DFT results

[r²SCAN+SOC] Ti2Pt3Zn2 (R-3m), (0001) surface, 13.2 Å film: density of states within about 0.2 eV of the Fermi level = 0.435 states/eV per atom
[HISS] LaPdP (#194), (11-20)-oriented surface, t_film = 6.3 Å: electron affinity = 3.20 eV
[HSE06+D3] PtOF2 (#29), 2D sheet, 2-layer stack: mean distance to the nearest neighbour = 1.930 Å, height between the outermost atoms = 13.36 Å, mean spacing of the layers = 7.640 Å
[LDA] Pd8Te7Cl (Pmm2), middle pair (remark: doubtful: it includes the strain energy of another functional's geometry): interaction energy of the pair (negative for attraction) = 0.158 eV
[HISS] MgCo4Ge6 (I-42m): calculated band gap = 0.00 eV
[SevenNet-l3i5 (machine-learned potential)] HfPdSi (#62), neutral Pd interstitial, 24-atom simulation cell, with respect to the elemental phases: formation energy = 3.12 eV
[LDA] Sc2SbS (#160), (11-20)-oriented surface, t_film = 3.7 Å: work function = 4.28 eV
[PBEsol] trirutile-type magnesium tantalate, Sc substitutional on Ta, 1/8 substitution: substitution energy = 3.55 eV
[HSE06] Ni2AgSi (#123), (110)-oriented surface, t_film = 3.9 Å: density of states within about 0.2 eV of the Fermi level = 0.382 states/eV per atom
[N12] SrRuTeO6 (#149), F substitutional on O, 1/18 substitution (remark: doubtful: it includes the strain energy of another functional's geometry): substitution energy = -0.97 eV
[rev-vdW-DF2] magnesium germanium nitride (#122), (110)-oriented surface, t_film = 10.0 Å: ionization potential = 5.53 eV
[HSE06] wurtzite BeO (P63mc), Co substituting for Be, 1 in 36: calculated gap between filled and empty levels = 5.424 eV, net spin moment of the cell = 3 μB, largest spin moment on one atom = 2.498 μB
[r2SCAN] ScTi4In5 (P4/mmm) (remark: doubtful): density of states within about 0.2 eV of the Fermi level = 0.688 states/eV per atom, spin polarisation near the Fermi level = -11.00 %, largest spin moment on one atom = 0.523 μB
[WC] L12 Pt3Sn (#221): density of states within about 0.2 eV of the Fermi level = 0.312 states/eV per atom, mean Fermi velocity = 3.056 10⁵ m/s
[optB88-vdW] Ba8CuGa2 (#12) (remark: doubtful: it includes the strain energy of another functional's geometry): formation energy = -0.20 eV per atom
[r2SCAN] MgCdZnS3 (#44), (100)-oriented surface, t_film = 7.9 Å: ionization potential = 6.31 eV
[PBEsol] W3Mo (#139), neutral missing W atom (site 1 of 3), 32-atom supercell, W-rich conditions: formation energy = 3.49 eV
[PBEsol] Ta4RuRh3Ga2Al2 (#44) (remark: doubtful: it relaxed to a cell whose proportions differ from the given one's by over 8%): density of states within about 0.4 eV of the Fermi level = 0.450 states/eV per atom, shear modulus (Hill average) = 70.90 GPa, Young's modulus (Hill average) = 191.7 GPa, highest zone-centre vibration of the computed cell = 355.0 cm⁻¹, energy of mixing from Ta2Rh2GaAl and Ta2Ru2GaAl in the P-6m2 structure = -11.51 meV/atom, Poisson's ratio (Hill average) = 0.352
[PET-OMAD-S (machine-learned potential)] PdCuZn2 (#123), Pt substitutional on Pd, 1/8 substitution: substitution energy = -0.11 eV
[PBEsol+DMFT] Ti2Co7 (#69): largest lasting moment of a d shell in the paramagnet = 0.538 μB, largest instantaneous moment of a d shell = 1.615 μB, mass enhancement of the quasiparticles = 1.747
[r2SCAN] Mg2Au3Ag4 (#12), neutral Au-on-Mg antisite, 36 atoms/cell: mean outward shift of the defect site's first shell of neighbours = 0.011 Å, largest shift of a host atom = 0.052 Å
[r²SCAN-L] Ag9Al2Sn (#123), neutral missing Ag atom (site 3 of 4), 24 atoms/cell: density of states within about 0.4 eV of the Fermi level = 0.329 states/eV per atom
[PBEsol] YPdGa (#62), (001)-oriented surface, t_film = 7.5 Å: density of states within about 0.2 eV of the Fermi level = 0.715 states/eV per atom
[rev-vdW-DF2] Ge2SSe (#26), 2D sheet, layer count 1: formation energy = -0.19 eV per atom
[PBEsol] TaPd2 (I4/mmm), (001) surface, 16.7 Å film: surface energy = 2.31 J/m²
[LDA] Zr5Pb3As (P63/mcm), neutral Pb-on-Zr antisite (7-fold site), 36-atom cell, from the pure elements (remark: doubtful: it includes the strain energy of another functional's geometry): formation energy = 2.55 eV
[PET-MAD-S 1.6 (machine-learned potential)] RbCl2F (#8): formation energy = -1.50 eV per atom
[r2SCAN] Ru6IrAg (#123), neutral Ru-on-Ag antisite, 32 atoms/cell: density of states within about 0.4 eV of the Fermi level = 1.085 states/eV per atom
[rSCAN] ullmannite-type IrSbSe (P213): onset of strong absorption (10 per μm) = 2.030 eV, reflectance at 589 nm = 46.45 %, refractive index at 589 nm = 5.204, extinction coefficient at 589 nm = 0.617, refractive index at 193 nm = 1.796, extinction coefficient at 193 nm = 2.347
[PBEsol] Sc3Co2Ga (#123): lattice constant a = 3.134 Å, lattice constant c = 9.647 Å
[r2SCAN] inverse Heusler Mn2CoSi (remark: doubtful): volume = 11.2 Å³ per atom
[LDA] CoNiCuAl3 (#99), (110)-oriented surface, t_film = 6.1 Å: density of states within about 0.2 eV of the Fermi level = 0.598 states/eV per atom, spin polarisation near the Fermi level = -14.68 %